Th2Cu2Au (space group P4/mbm) was studied in r2SCAN, where its atomic volume equals 21.5 Å³/atom.
A (1 1 4)-oriented surface of orthorhombic Zr3Fe4Si4 (space group Immm, orthorhombic) was studied in r2SCAN, where its workfunction equals 4.04 eV.
triclinic Bi8FeSb3S16Br4 (space group P-1, triclinic) was studied in HSE06, where its theoretical band gap equals 0.84 eV.
hexagonal LaPd6As4 (space group P-6m2, hexagonal) was studied in r2SCAN, where its atomic volume equals 17.3 Å³/atom.
tetragonal Ho2Cu2Zn (space group P4/mbm, tetragonal) was studied in r2SCAN, where its calculated density equals 8.96 g/cm^3, its decomposition energy ΔEd (compound minus competing phases) equals 41 meV atom⁻¹ and its total density of states (TDOS) at EF equals 0.81 per eV per atom.
Within a calculation of effective masses (r²SCAN on HSE06's structure, without spin-orbit coupling), beta-lithium beryllium silicate is found to have an electron DOS mass of 0.57 m_0, a DOS effective mass md* for holes of 4.02 m_0, a direction-averaged hole mass of 3.56 m_0, a minimum energy separation to the next conduction band for states near the CBM of 2.51 eV, an effective electron mass mn* in the direction of lowest mass of 0.57 m_0 and a maximum directional electron effective mass of 0.59 m_0.
Within r2SCAN, orthorhombic Ba2La2Se5 (space group Cmce, orthorhombic) is found to have an atomic volume of 30.7 Å³/atom.
monoclinic Sc5Co (space group C2/m, monoclinic) was studied in r2SCAN, where its total magnetic moment per atom equals 0.15 μB/atom.
cubic NiGaSn (space group F-43m, cubic) was studied in r2SCAN, where its total magnetic moment per atom equals 0.00 μB/atom.
tetragonal Ca2GaPN4 (space group I-4, tetragonal) was studied in r2SCAN, where its calculated density equals 3.97 g/cm^3, its decomposition energy ΔEd (compound minus competing phases) equals 86 meV atom⁻¹ and its cohesive energy per atom equals 4.77 eV per atom.
Within r²SCAN+U, orthorhombic Dy2FeSbO7 (space group Imma, orthorhombic) (remark: 4f moments left out) is found to have a total magnetic moment per atom of 0.00 μB/atom.
Within r2SCAN, Zr6ON (space group R32) is found to have a rigidity modulus of 66 GPa and an elastic modulus of 171 GPa.
monoclinic Ag2CdSiTe2Se2 (space group C2, monoclinic) was studied in HSE06, where its theoretical band gap equals 1.33 eV.
Ni3(PO4)2 (space group Cmce) was studied in r²SCAN+U (remark: the magnetic order is undecided), where its maximum local magnetic moment equals 1.72 μ_B, its magnetization equals 0.19 T and its energy of the lowest non-ferromagnetic order relative to the ferromagnetic state equals -3 meV per magnetic atom.
tetragonal BiSbO4 (bismuth antimonate) (space group I41/a, tetragonal) was studied in r2SCAN, where its theoretical smallest valence-to-conduction band separation at the same k-point equals 2.94 eV.
monoclinic Cu2MgSiTeSe3 (space group Cm, monoclinic) was studied in HSE06, where its theoretical smallest valence-to-conduction band separation at the same k-point equals 1.82 eV and its theoretical Eg (with SOC) equals 1.73 eV.
The (100) surface of TbFe8Al4 (space group I4/mmm) was studied in r2SCAN, where its F adsorption energy (r2SCAN) equals -2.066 eV.
Within HSE06, cubic GeF3 (space group Fm-3m, cubic) is found to have a theoretical smallest valence-to-conduction band separation at the same k-point of 5.81 eV and a theoretical Eg (with SOC) of 5.15 eV.
Within HSE06, orthorhombic Gd3AlO6 (space group Cmc21, orthorhombic) is found to have a theoretical band gap of 5.81 eV.
Within r²SCAN+rVV10, K2ZnCl2F2 (space group I4/mmm) is found to have a total magnetic moment per atom of 0.00 μB/atom.
Within r2SCAN, rhombohedral Hf2Os3Al (space group R-3m, rhombohedral) is found to have a formation enthalpy of -0.49 eV per atom.
A (0001)-oriented surface of hexagonal RuTa3S6 (space group P6322, hexagonal) was studied in r²SCAN+rVV10, where its workfunction equals 4.40 eV.
tetragonal MgAgSb (magnesium silver antimonide) (space group I-4c2, tetragonal) was studied in r²SCANh, where its theoretical smallest valence-to-conduction band separation at the same k-point equals 0.95 eV, its calculated density equals 6.29 g/cm^3 and its decomposition energy ΔEd (compound minus competing phases) equals 12 meV atom⁻¹.
The (111) surface of SrScF5 (space group C2/c) was studied in r2SCAN, where its ionization potential equals 8.93 eV.